crystal; space group; functional; result
Ba3Fe2O8; No. 12; r2SCAN+U; "largest local moment 2.35 μB; Js 0.00 T; E(lowest non-FM order) − E(FM) -3 meV per magnetic atom"
Pb8Tb18NiI18; No. 164; r2SCAN+rVV10; ΔHf -1.2 eV atom⁻¹